Simulation summary

At the r²SCAN level, Cs$_{4}$ZnP$_{2}$ in R$\bar{3}$m (+1.6% (0001) biaxial strain, out-of-plane dimension fixed) shows a mean distance to the nearest neighbour of 3.028 Å, a shortest distance from Cs to its first shell of neighbours of 3.536 Å and a longest distance from Cs to its first shell of neighbours of 3.821 Å.
At the r²SCAN level, Ti$_{3}$GeO$_{8}$ in P$\bar{4}$m2 (with the lattice vectors of Sn$_{3}$GeO$_{8}$) shows a mean distance to the nearest neighbour of 1.982 Å and a mean distance from the Ti site to its 6 nearest neighbours of 2.027 Å.